1. KTiTe₂ (P6̄m2): DFT-r2SCAN V/N 29.6 A^3/atom
2. Ba₂Pb₂Pa₂O₁₁ (Cmmm), metal: Li, role: cathode: DFT-r2SCAN V_avg (vs. Li, lower cutoff 1.5 V) 2.25 V, Li storage capacity down to 1.5 V 162 mAh/g, volumetric change when discharged against lithium to a 1.5 V cut-off 22 %